First-principles data

Compound  Space group  Method  Electronic permittivity by r2SCAN
CdIn₄As₄S  R3m  r2SCAN meta-GGA  11.71
CuInW2O8  C2/c  r2SCAN meta-GGA  7.68
HgZn3Se4  P-43m  r2SCAN meta-GGA  7.45
Cu2Al2Se3S  C2  r2SCAN meta-GGA  6.71
SrCu₂GeS₄  P3₂21  r2SCAN meta-GGA  6.97
Na₂PtH₂F₈  C2/m  r2SCAN meta-GGA  2.22
RbYP₂O₇  P2₁/c  r2SCAN meta-GGA  2.45
Pr₂Zr₂O₇ pyrochlore  -  r2SCAN meta-GGA  4.45
SrGeO₃  P-1  r2SCAN meta-GGA  3.01
Al₂BiSb  I-42d  r2SCAN meta-GGA  12.01
TlAg7Ga8O16  C2/m  r2SCAN meta-GGA  6.56
BaNb₄O₁₁  P6₃22  r2SCAN meta-GGA  5.72
KVO₃  Pbcm  r2SCAN meta-GGA  3.22
Y2TeS2  Immm  r2SCAN meta-GGA  6.15
Mg₃HgS₄  P-43m  r2SCAN meta-GGA  4.62
Zn2SeS  I-42d  r2SCAN meta-GGA  5.91